DFT results

HSE06 at r2SCAN's lattice gives a magnesium-on-silicon substitution paired with hydrogen at an interstitial site in alpha-quartz silicon dioxide (charge -1, C1 symmetry, local vibrational mode: the 2nd highest of 3, a bend or wag of H across its bond to O, in a phonon gap) (remark: its lab check passed, but had no case like this) a harmonic mode frequency ω (72-site supercell, Brillouin zone sampled at one point) of 1035 cm-1.

r2SCAN+rVV10 predicts that the band of the rock of CH3 bonded to C (mixed with the rock of CH2 bonded to two C; rock of CH2 bonded to C and Si; the 3rd highest in wavenumber of 3 such; one mode per cell) at the reacting site after the step Si-H* + Si(nPr)Cl3 → Si-Si(nPr)Cl2* + HCl on H-terminated Si(100)-(2×1) (one H per dimer atom) (A_cell = 1.2 nm²) (remark: the product may have lower forms) has a harmonic vibrational frequency of 802 cm-1 and an ω_harm (D in place of H) of 617 cm-1.

RPBE at r2SCAN's lattice gives carbon at an interstitial site in zincblende Si0.5Ge0.5 (an ordered alloy, charge 0, C2v symmetry, local vibrational mode: the 3rd highest of 3, mostly of atoms other than the defect's C) a harmonic mode frequency ω (64-site supercell, Brillouin zone sampled at one point) of 476 cm-1.

rev-vdW-DF2 gives the band of the bend of OH bonded to two Zr (the higher in wavenumber of 2 such; 4 modes per cell) at the reacting site before the step O-H* + MoO2Cl2 → O-MoO2Cl* + HCl on hydroxylated (-111) surface of monoclinic ZrO2 with 4.5 bridging OH groups per nm² (A_cell = 1.3 nm²) (remark: such values missed their lab check in r2SCAN+rVV10) an intensity-weighted mean harmonic frequency of 756 cm-1.

PBEsol at r2SCAN's lattice gives Hf on Al's site next to interstitial H in alpha-Al2O3 [R-3c] (charge -2, C1 symmetry, local vibrational mode: the 3rd highest of 3, a bend or wag of H across its bonds to Al and Hf) a harmonic frequency of 1056 cm-1.

r2SCAN+rVV10 gives the band of the rock of CH3 bonded to N (the 3rd highest in wavenumber of 3 such; 4 modes per cell) at the reacting site after the step N-H* + SiMe2(NMe2)2 → N-SiMe(NMe2)2* + CH4 on β-Si3N4(0001) with 6.0 NH2 and 6.0 NH per nm² (1.5 nm² cell) (remark: such values missed their lab check in r2SCAN+rVV10; the product may have lower forms) an intensity-weighted mean harmonic frequency of 1092 cm-1 and an ω_harm (D in place of H) of 840 cm-1.

ωB97X-D3(BJ) predicts that gaseous TeO(OH) (name: hydroxooxotellurium) has a harmonic normal-mode frequency no. 1 of 6 counted from the lowest of 227 cm-1, a harmonic normal-mode frequency no. 2 of 6 counted from the lowest of 240 cm-1, a harmonic normal-mode frequency no. 3 of 6 counted from the lowest of 646 cm-1, a harmonic normal-mode frequency no. 4 of 6 counted from the lowest of 888 cm-1, a harmonic normal-mode frequency no. 5 of 6 counted from the lowest of 950 cm-1 and a harmonic normal-mode frequency no. 6 of 6 counted from the lowest of 3818 cm-1.

RPBE at r2SCAN's lattice gives nitrogen at an interstitial site paired with nitrogen at an interstitial site in monoclinic hafnium dioxide [P2_1/c] (charge +2, at a 3-fold site of O, C1 symmetry, local vibrational mode: the highest of 4, shared by the defect's N and N) (remark: its lab check passed, but had no case like this) a harmonic frequency of 1640 cm-1.

ωB97X-D3(BJ) gives gaseous NiF(OH) (name: fluoro(hydroxo)nickel) a harmonic normal-mode frequency no. 1 of 6 counted from the lowest of 141 cm-1, a harmonic normal-mode frequency no. 2 of 6 counted from the lowest of 152 cm-1, a harmonic normal-mode frequency no. 3 of 6 counted from the lowest of 463 cm-1, a harmonic normal-mode frequency no. 4 of 6 counted from the lowest of 632 cm-1, a harmonic normal-mode frequency no. 5 of 6 counted from the lowest of 808 cm-1 and a harmonic normal-mode frequency no. 6 of 6 counted from the lowest of 3946 cm-1.